First-principles data

[r2SCAN meta-GGA] Ir3TiB4 [P6_3/m]: average QTAIM charge of Ti = 1.65 e, average QTAIM charge of Ir = -0.68 e, average QTAIM charge of B = 0.10 e
[r2SCAN meta-GGA] YTa2Pd9 [P4/mmm]: average QTAIM charge of Y = 1.73 e, average QTAIM charge of Ta = 1.55 e, average QTAIM charge of Pd = -0.54 e
[r2SCAN+rVV10] In2HgTe3Se [P1]: average QTAIM charge of Hg = 0.20 e, average QTAIM charge of In = 0.88 e, average QTAIM charge of Te = -0.43 e, average QTAIM charge of Se = -0.69 e
[r2SCAN meta-GGA] Cu2ZrHf3 [P4mm]: average QTAIM charge of Cu = -1.23 e